Calculated properties

| crystal | system | method | remark | V$_{built}$-in (top-electrode minus bottom-electrode electron barrier, zero electric displacement) [V] |
|---|---|---|---|---|
| (001)-oriented polar orthorhombic ZrO$_2$ (space group Pca2_1) between short-circuited titanium-terminated TiN(111) electrodes | 8 cation planes thick, rock-salt TiN strained to fit the film, abrupt single-domain model, polarization counted from cubic fluorite, with 1 O added for each outermost cation at its top interface | PBEsol on r2SCAN+rVV10 geometries | not checked against measurements; such voltages were far off in lab checks, mostly with the wrong sign | 0.44 |
| (001)-oriented polar orthorhombic Hf$_{0.5}$Zr$_{0.5}$O$_2$ (space group Pca2_1) between short-circuited titanium-terminated TiN(111) electrodes | 8 cation planes thick, ordered alloy, rock-salt TiN strained to fit the film, single domain, polarization counted from cubic fluorite, with Ge in place of all the outermost cations at its top interface | r2SCAN+rVV10 | not checked against measurements; an interface reacted; such voltages were far off in lab checks, mostly with the wrong sign | 1.51 |
| (001)-oriented polar orthorhombic Hf$_{0.5}$Zr$_{0.5}$O$_2$ (space group Pca2_1) between short-circuited (110)-oriented molybdenum electrodes | thickness: 8 cation planes, alloy: ordered, electrodes: bcc Mo strained to the film, model: abrupt, single-domain, P reference: cubic fluorite, top interface: 1/2 added O per outermost cation | TASK on r2SCAN+rVV10 geometries | not checked against measurements; such voltages were far off in lab checks, mostly with the wrong sign | -0.07 |
| shorted capacitor of polar (Pca21) Hf0.5Zr0.5O2 (001) on Ti-ended TiN(111) and under Au(111) | 8 cation planes thick, ordered alloy, rock-salt TiN and fcc Au strained to fit the film, abrupt single-domain model, polarization counted from cubic fluorite | TASK on r2SCAN+rVV10 geometries | not checked against measurements; an electrode reconstructed; such voltages were far off in lab checks, mostly with the wrong sign | 2.21 |